Formula, Space group, Method, Calculated onset above band gap [eV], Onset of direct absorption at 10 per μm [eV], Direct absorption at 589 nm [per μm], Efficiency of an ideal solar cell 0.5 μm thick by direct absorption [%]
Fe6O7F5, P1, r²SCAN+U shifted to the HSE06 gap, 0.23, 2.19, 5.5, 20.8